amorphous InGaZnO4 of low density (4.75 g/cm³), O atom (bonded to 2 In and 1 Ga at 1.84 to 2.14 Å), defect-free, quenched sample 7
functional: r²SCAN with semicore states
remark: such values missed their lab check; a learned potential made the glass
quadrupole coupling C_Q of ¹⁷O: 4.90 MHz